First-principles data

| crystal | symmetry | system | functional | result |
|---|---|---|---|---|
| NbW5Mo2 | P42/mmc | - | optB88-vdW | density of states within about 0.4 eV of the Fermi level 0.481 states/eV per atom |
| monoclinic Hg4PbS2Se4Zn | Cm, no. 8 | - | DFT-PBEsol | hole mass (harmonic mean over directions) 0.872 m_e |
| orthorhombic O3SiZn | Ibam, no. 72 | ε = +2% along [001], all other strain components zero | DFT-PBEsol | static dielectric constant 5.7 |
| trigonal AlBrS | P3m1, no. 156 | - | G0W0+BSE | refractive index at 589 nm with excitons 2.004 |